| Compound | Symmetry | System | Method | Remark | Result |
|---|---|---|---|---|---|
| aluminum | Fm-3m, cubic | substitutional Co (Al site) at the 1/2⟨110⟩ dislocation of edge character, Burgers vector 1/2⟨110⟩, line along ⟨112⟩, glide plane (111), one defect per 9.8 Å of line | DFT (PBEsol) | the same calculation in r2SCAN missed its lab check | Eb to the dislocation, positive if attractive 0.39 eV |
| gaseous HfCl3(Me-amd) | - | name: trichloro(N,N'-dimethylacetamidinato)hafnium | ωB97X-D3(BJ) | - | shortest central atom–ligand distance d(Hf–Cl) 2.344 Å; longest Hf–Cl distance from the central atom to a ligand 2.375 Å; shortest central atom–ligand distance d(Hf–N) 2.157 Å; longest Hf–N distance from the central atom to a ligand 2.203 Å; smallest ∠(Cl–Hf–Cl) 101 degrees; maximum Cl-Hf-Cl angle 113 degrees |
| bare (0001) face of ruthenium | - | reaction Ti(NMe2)4 → C8H23N4Ti* + H* (by C-H scission; Ti(NMe2)4 = tetrakis(dimethylamido)titanium) at a full inhibitor layer of aniline (bound by aniline → C6H6N* + ½ H2; 1.9 per nm²), less one molecule per cell,, 1.57 nm² cell | r2SCAN+rVV10 | - | net Bader charge of the reacting Ru atom at the TS 0.04 e; net Bader charge of the reacting C atom at the TS 0.22 e; net Bader charge of the reacting H atom at the TS -0.03 e |
| LaCl3 (10-10) surface | - | reaction La* + 3 Cl* + CH4(g) → La vacancy + LaCl2(CH3)(g) + HCl(g) at a top La atom (originally bonded to 8 Cl), 1.96 nm² cell | RPBE//r2SCAN+rVV10 | r2SCAN+rVV10 missed its lab check on which materials etch | ΔE_overall per atom removed 4.86 eV |
| amorphous In-Ga-Zn oxide (In:Ga:Zn = 1:3:2) | - | Zn atom (bonded to 5 O at 1.91 to 2.22 Å), defect-free, quenched sample 3 | r2SCAN with semicore states | such values missed their lab check; a learned potential made the glass | ⁶⁷Zn quadrupolar coupling constant C_Q -17.7 MHz |
| SiO2(101) (α-cristobalite, single SiOH: 4.9 nm⁻²) | - | adsorbed product of the step O-AlMe(OiPr)* + O3 → O-Al(OiPr)(CH2-OOOH)* (earlier: AlMe2(OiPr) monomer binds at O-H and loses Me as CH4), coverage 0.61 per nm² | r2SCAN on r2SCAN+rVV10 geometries | the product may have lower forms | adsorption-induced vacuum level shift ΔE_vac (relative to the surface without adsorbate) -0.24 eV |
| zb-AlN:Li,V with Li on 4.17% and V on 4.17% of cation sites | - | stress-free, one quasi-random Al44Li2V2N48 cell | DFT-LDA | not checked against measurements | a-axis length 4.352 Å |
| non-crystalline In–Ga–Zn oxide with [In]:[Ga]:[Zn] = 4:2:3 | - | O atom (of a hydroxyl; neighbours Zn at 2.02 Å (which has 4 O), In at 2.21 Å (6 O), Zn at 2.26 Å (5 O); H at 0.970 Å; 0.97 Å from the defect) at interstitial H (charge +1; as a hydroxyl; nearest metals Zn at 2.5 Å, Zn at 2.7 Å, Zn at 2.8 Å, In at 2.9 Å and Ga at 3.6 Å), 1 eV broadening, energy scale calibrated to ZnO's measured peak | LAK with a full core hole on r2SCAN geometries | such values missed their lab check; a learned potential made the glass | O K-edge absorption threshold (taken at a cross-section of 0.25 Mb) 533.14 eV; O K-edge XAS centroid (528–548 eV) 539.25 eV; location of the 1st of 3 maxima in the O K-edge absorption cross-section 536.1 eV; O K-edge photoabsorption peak location (no. 2 of 3) 540.7 eV; energy position of peak 3 of 3 in the O K-edge absorption spectrum 544.3 eV |
| the gas-phase dissociative ionization e⁻ + NbBr2 → NbBr + Br⁺ + 2 e⁻ | - | - | r2SCAN-D4//ωB97X-D3(BJ) | not checked against measurements | thermodynamic threshold (T = 0 K) 16.15 eV |
| aqueous cleavage of the Si-Si bond of SiH3-SiH3 (a cluster model of silicon) by acid hydrolysis with H3O⁺ | - | 3 further explicit waters, etchant at 1 mol/L, direct path with no adduct | PBE0-D3(BJ)/SMD//B3LYP-D4 | this method missed its lab check; the change with temperature is unreliable; probably too high, as the hydronium must stay beside the bond | log10 of the reaction rate per bond in 1/s from the Eyring equation at 80 °C with 1 M etchant -13.4; log10 of the reaction rate per bond in 1/s from the Eyring equation at 160 °C with 1 M etchant -10.1 |
| hydroxylated monoclinic ZrO2(-111), with 4.5 bridging OH per nm² | - | reaction [C2H5O]* + MoO2Cl2 → Cl* + [C2H5O]MoO2Cl at a full inhibitor layer of ethanol (bound by EtOH + OH* → C2H5O* + H2O; 4.5 per nm²), 1.33 nm² cell, gas at 10 Pa | transition-state theory on rev-vdW-DF2//r2SCAN+rVV10 | not checked against measurements; no saddle was found; other bonds change too; the products lie above the transition state; with estimated vibrations | base-10 logarithm of the per-site net rate in s⁻¹ at 250 °C, assuming no competing reactions 4.1; base-10 logarithm of the per-site net rate in s⁻¹ at 400 °C, assuming no competing reactions 4.1; base-10 logarithm of the per-site net rate in s⁻¹ at 550 °C, assuming no competing reactions 4.1 |
| gaseous SiH3SiBr3 | - | - | ωB97X-D3(BJ) | - | permanent dipole moment 1.45 D |